DFT results

anti-CdI2-type dititanium monoxide, uniaxial [11̄00] strain of -1%
functional: GFN1-xTB (tight binding)
lowest optical phonon frequency at Γ (imaginary shown as negative): 154.6 cm-1

HfMnCoRh [F-43m]
functional: DFT-PBEsol
lowest optical phonon frequency at Γ (imaginary shown as negative): 177.9 cm-1

Fe7 Ga1 [I4/mmm]
functional: DFT-PBEsol
lowest optical phonon frequency at Γ (imaginary shown as negative): 152.9 cm-1

Ir3 Ni1 [R3̄m]
functional: MACE-MPA-0 (machine-learned potential)
lowest optical phonon frequency at Γ (imaginary shown as negative): 78.52 cm-1

TiZrSnS6 [Cm], +1.6% biaxial strain in the (001) plane
functional: r2SCAN+D3(BJ)
lowest optical phonon frequency at Γ (imaginary shown as negative): -41.53 cm-1

Mn3 Rh1 [Pm3̄m], (001) in-plane biaxial strain of +2.25%
functional: optB88-vdW
lowest optical phonon frequency at Γ (imaginary shown as negative): 38.07 cm-1

SrCaGe2Se4 [P2/m], -1.2% biaxial strain in the (001) plane
functional: DFT-r2SCAN
lowest optical phonon frequency at Γ (imaginary shown as negative): -39.58 cm-1
orientationally averaged electronic relative permittivity εr,∞: 9.292
directionally averaged long-wavelength refractive index: 3.048

cinnabar (mercury(II) sulfide), (112̄0) in-plane biaxial strain of +1.6%
functional: rVV10
lowest optical phonon frequency at Γ (imaginary shown as negative): 34.12 cm-1